First-principles data

At the rev-vdW-DF2 level, trisilylamine adsorbed on bare θ-TaN(0001), ending in Ta (coverage 1.12 per nm², intact) (remark: the surface is metastable, as it has a lower form; at best metastable, as a reacted form is lower in r2SCAN+rVV10) shows a shortest adsorbate–surface N–Ta distance of 2.22 Å.